First-principles data

GaZr2 (space group No. 140); r2SCAN; N(E) within ~0.2 eV of EF: 0.889 states/eV per atom; Drude plasma energy ħω_p averaged over directions: 4.118 eV; bare in-plane plasma frequency ωp,ab: 3.588 eV; c-axis Drude plasma frequency: 5.012 eV; orientationally averaged ρλ figure of merit: 12.27 10⁻¹⁶ Ω m²; bulk resistivity × MFP, basal plane: 14.99 10⁻¹⁶ Ω m²